[r2SCAN on HSE06 geometries] m-HfO₂, Ti-on-Hf substitution complexed with a Zr-on-Hf substitution, charge -2, spin 1, about C1 symmetry, nucleus: Hf with 7 O at 2.05 to 2.25 Å, 4.02 Å from the atom with the most spin (remark: hardly checked against measurements for such a metal; the isotropic part lacks core polarization): isotropic hyperfine coupling constant of ¹⁷⁷Hf = 2.43 MHz, ¹⁷⁷Hf dipolar HFC A_dip (A∥ = A_iso + 2A_dip) = 0.19 MHz